[ωB97M-V/SMD//B3LYP-D4] the first intermediate in the aqueous cleavage of the Si-Ge bond of Si(OH)2-Ge on an edge of a ten-atom cage cut from silicon and capped with H, as on a (100) face, with Si elsewhere (a cluster model of SiGe) by HF, 3 further explicit waters, etchant at 1 mol/L, associative path; at this point: adduct: WBI(Si–Ge_leaving) = 0.63, intrinsic atomic orbital (IAO) charge on the Si center = 1.34 e, charge of the departing Ge atom in the intrinsic atomic orbital basis = -0.34 e, Wiberg index of the Si–F bond just formed = 0.44